1. gaseous GeF4(NHMe2), name: (dimethylamine)tetrafluorogermanium: binary-encounter-Bethe (BEB) theory on G0W0 levels//ωB97X-D3(BJ) (remark: not checked against measurements) total electron-impact ionization cross section at 200 eV 13.1 Å², total electron-impact ionization cross section at 500 eV 8.26 Å², total electron-impact ionization cross section at 1000 eV 5.17 Å²
2. bare MgO(100), Si atom (in Cl3Si; bonded to 3 Cl, and to Mg of the surface) of the adsorbed product of the step Si2Cl6 → SiCl3* + SiCl3* (SiCl3 = trichlorosilyl), coverage 0.71 per nm²: r2SCAN ΔSCF on r2SCAN+rVV10 geometries (remark: not checked against measurements; the product may have lower forms) core-level Si 2p3/2 binding-energy shift (relative to Si bonded to 3 Cl and Si in gaseous Si2Cl6) -3.49 eV, initial-state part of the Si 2p3/2 shift (relative to Si bonded to 3 Cl and Si in gaseous Si2Cl6) -2.74 eV, final-state (screening) part of the Si 2p3/2 shift (relative to Si bonded to 3 Cl and Si in gaseous Si2Cl6) -0.75 eV
3. an intermediate of the gas-phase reaction Hf(CH3)2Cp2 + SiCl(OSiH3)3 → Hf(CH3)2CpCl + Si(OSiH3)3(cyclo[CHCHCHCHCH]), singlet, whose only reacting bonds are the old Hf-C and the new Si-C; second reactant: a molecular model of a chloride; surface modeled: silica: ωB97M-V//ωB97X-D3(BJ) (remark: not checked against measurements) enthalpy at 298 K relative to the separated reactants 127.6 kJ/mol
4. hexagonal La2O3 (space group P-3m1), Sr on La's site, net spin 2 μB at charge +1 and 1 μB at charge 0: DD-r2SCAN (remark: the same atoms are lower as another defect) mass-weighted displacement ΔQ between the charge states (+1/0) 3.86 amu^½ Å, largest displacement of an atom between the charge states (+1/0) 0.17 Å
5. molybdenum disilicide (space group #139), silicon self-interstitial, in an interstitial hole (non-split), lowest formation energy among the sites found: r2SCAN + dilute-defect thermodynamics (remark: not checked against measurements; may not be converged with the cell's size) effective (Arrhenius) formation energy at 300 °C (stoichiometric crystal) 5.07 eV, effective (Arrhenius) formation energy at 300 °C (0.2 at.% excess Mo) 6.84 eV, effective (Arrhenius) formation energy at 300 °C (0.2 at.% excess Si) 3.87 eV
6. 3C-SiC (space group F-43m), Al on Si's site next to B on Si's site, 3C polytype, charge -1, Cs symmetry, local vibrational mode: the 2nd highest of 2, mainly a stretch of C-B, in a phonon gap: r2SCAN (remark: its lab check passed, but had no case like this) isotope shift of the harmonic wavenumber (¹⁰B in place of ¹¹B at the defect's B) 6.3 cm-1, isotope shift of the harmonic wavenumber (¹³C in place of ¹²C at a C 1.74 Å from the defect's B) -15.0 cm-1
7. zircon-type hafnium silicate, complex of silicon-site phosphorus and hydrogen in an interstitial position, charge -1, spin 1/2, about C1 symmetry, nucleus: O with 1 Si at 1.63 Å and 2 Hf at 2.12 to 2.27 Å, 3.17 Å from the atom with the most spin: DD-PBE0 on HSE06 geometries (remark: this charge is never the stable one; the sign means little, as η is near 1) quadrupole coupling eQVzz/h of ¹⁷O -2.76 MHz
8. amorphous indium-zinc oxide (2:1 In:Zn), metal atom (of those within 4 Å) whose 1s level changes most at interstitial H (charge +1): r2SCAN ΔSCF (remark: not checked against measurements; a learned potential made the glass; without the cell's charged background, about 0.2 eV higher per unit of positive charge; some sites aren't minima in HSE06; some sites include a lasting rearrangement of the glass) core-level Zn 2p binding-energy shift (relative to its element's mean in the defect-free film, mean over 14 sites where that is Zn) 0.36 eV, core-level Zn 2p binding-energy shift (relative to its element's mean in the defect-free film, lowest of 14 sites where that is Zn) -0.06 eV, core-level Zn 2p binding-energy shift (relative to its element's mean in the defect-free film, highest of 14 sites where that is Zn) 0.73 eV, core-level Zn 2p binding-energy shift (relative to its element's mean in the defect-free film, mean over the 9 sites where it's bonded to 4 O) 0.40 eV, core-level Zn 2p binding-energy shift (relative to its element's mean in the defect-free film, mean over the 4 sites where it's bonded to 5 O) 0.15 eV